Computed values

lanthanum scandium arsenide (LaScAs₂) (R3̄m); r²SCAN; wavelength of the dip in reflectivity 440 nm; dip reflectivity R_dip 37 %
Ir3PtCu2B3 (Amm2); r²SCAN; bare intraband plasma frequency ħω_p 4.62 eV; lowest unscreened intraband plasma energy over electric-field directions 3.68 eV; energy of the lowest plasmon mode 23.86 eV; total solar absorptance of an opaque surface 44 %; light transmittance τv of a 10 nm layer 23 %; width of the hyperbolic region 0.00 eV
PdPtGe4 (Pnc2); r²SCAN; formation enthalpy -0.23 eV atom⁻¹
Fr2PbF4 (I4/mmm); r²SCAN; Vzz at the Fr nucleus -10.7 ×10²¹ V/m²; electric field gradient asymmetry η at the francium nucleus 0.00; Vzz at the Pb nucleus -5.54 ×10²¹ V/m²; electric field gradient asymmetry η at the lead nucleus 0.00